r2SCAN gives Al₄MnPd₅ [P4/mmm, no. 123] (remark: not the ground state) a V/N of 14.4 Å³ per atom.